DFT results

crystal	symmetry	case	functional	surface formation energy [J/m2]
(10-10)-oriented hexagonal Zr3RhNi2Ga3 surface	No. 189	12.0 Å thin film	r2SCAN	2.28